| Crystal | Space group | Case | Theory | Remark | Result |
|---|---|---|---|---|---|
| ordered Si₀.₃₇₅Ge₀.₆₂₅O₂ | #1 | under 6 GPa pressure | r2SCAN | - | a-axis lattice constant 7.063 Å; unit-cell edge length b 7.129 Å; lattice parameter c 7.234 Å; mass density 4.149 g/cm^3; average nearest-neighbor distance 1.650 Å; shortest Si nearest-neighbour distance 1.590 Å |
| Mg₇Ga | #187 | lattice parameters set to Mg₇Sn values | r2SCAN | - | bulk elastic modulus 35 GPa |
| BeCu2SiTeSe3 | Pm | - | PBEsol | - | calculated VBM–CBM gap 0.00 eV |
| KYNb₂O₆ | #121 | - | SevenNet-l3i5 (machine-learned potential) | without LO-TO splitting | highest phonon wavenumber at q = 0 (without LO–TO splitting) 579 cm⁻¹ |